MgAg2GeTe4 [I-42m]
functional: r²SCAN
remark: without LO-TO splitting
top zone-centre optical mode: 248 cm-1

aluminum bromide (AlBr2) [C2/m]
functional: r²SCAN+D3(BJ)
remark: doubtful: it relaxed to a cell whose proportions differ from the given one's by over 8%; without LO-TO splitting
top zone-centre optical mode: 477 cm-1

ordered Hg0.25Zn0.75S0.5Se0.5 [Pm], +2% uniaxial strain along [100]
functional: Stillinger-Weber (force field)
remark: without LO-TO splitting
top zone-centre optical mode: 436 cm-1

Ta2FeCoCu4 intermetallic [Cmmm]
functional: PBEsol
remark: without LO-TO splitting
top zone-centre optical mode: 258 cm-1